Simulation summary

amorphous SiO₂ surface with an OH density of 4.1 nm⁻², reaction Ru(tmm)(CO)3 → Ru(tmm)(CO)2* + CO (Ru(tmm)(CO)3 = tricarbonyl(trimethylenemethane)ruthenium) at a full inhibitor layer of butyl(dimethylamino)dimethylsilane (bound by SiMe2(nBu)(NMe2) + H* → SiC6H15* + C2H7N; 2.1 per nm²), less one molecule per cell,, slab cell with a surface area of 1.45 nm²
functional: r²SCAN+rVV10
remark: not checked against measurements; one patch of a glass that a learned potential made; the slab has a lower form
saddle-point energy relative to the isolated reactants: 1.15 eV
activation barrier relative to the adsorbed state: 1.83 eV
ΔE_TS = E_TS(with inhibitor) − E_TS(without inhibitor), best site on each surface: 0.12 eV
energy of the adsorbed products relative to the separated reactants: 0.91 eV
reaction energy including product desorption, relative to the separated reactants: 1.08 eV